compound  space group  case  theory  total magnetic moment per atom [μ_B/atom]
AlCo6Mo  P4/mmm, #123  -  DFT (LDA)  0.05
CrI6V  -  two-dimensional (2D) nanosheet  DFT-PBEsol  0.62